Calculated properties

rhombohedral Sr2Zn15In2 intermetallic (R-3m) / r²SCAN / resistivity times mean free path along worst axis 23.7 ×10⁻¹⁶ Ω m²
tetragonal Sc4FeIn3 intermetallic (P4/mmm) / r²SCAN / resistivity times mean free path along worst axis 188 ×10⁻¹⁶ Ω m²